Computed values

r2SCAN+rVV10 predicts that the etch step SF6(g) → 3 F (each on 1 Ru) + SF3 (near the surface, with no covalent bond to it), where the SF3 is held as a cation (SF6 breaking its S-F bond) on pristine Ru(0001) surface (in-plane supercell area: 1.01 nm2) (remark: not checked against measurements) has an adsorption energy before reaction (negative if bound) of -0.31 eV and a product energy with respect to the separated reactants of -2.72 eV.